formula  symmetry  theory  atomic volume [Å^3/atom]
TiNb5W2Co4  I4/mmm, #139  SevenNet-0 (machine-learned potential)  15